Computed values

When Pb3Cd3SeS2Te3 in Cm is calculated with PBE, the mixing energy relative to PbCdSeTe and PbCdSTe in the R3m structure is 0.802 meV atom⁻¹.